Calculated properties

1. barium yttrium platinum phosphide (BaYPt2P2) (space group P-3m1): HSE density of states within about 0.2 eV of the Fermi level 0.166 states/eV per atom